DFT results

crystal & system & method & remark & Arrhenius activation energy of the reaction from the adsorbed state (250 °C) [eV] & log10 of the prefactor of the reaction from the adsorbed state in s⁻¹ (250 °C) & log10 of the rate constant of the reaction from the adsorbed state in s⁻¹ (250 °C) & log10 of the reverse rate constant in s⁻¹ (250 °C) & log10 of the forward rate per site in s⁻¹, ignoring the reverse reaction (250 °C) \\
\hline
OH-terminated amorphous SiO$_2$ (4.1 OH nm⁻²) & reaction O-H* + Ru(tmm)(CO)3 → O-Ru(CO)3(tmm·H)* (Ru(tmm)(CO)3 = tricarbonyl(trimethylenemethane)ruthenium) at a full inhibitor layer of (3-aminopropyl)triethoxysilane (bound by APTES + H* → SiC7H18NO2* + C2H6O; 1.4 per nm²), less one molecule per cell,, A = 1.45 nm², P = 10 Pa & transition-state theory on r2SCAN+rVV10 & not checked against measurements; from a constrained structure, not a true saddle; one patch of a glass that a learned potential made; the slab has a lower form; with estimated vibrations & 1.28 & 11.9 & -0.4 & -0.4 & -7.3 \\